Computed values

Within PBE, the Co1 Cu2(001) surface [I4/mmm] (16.9 Å film) is found to have a surface energy σ of 1.49 J m⁻².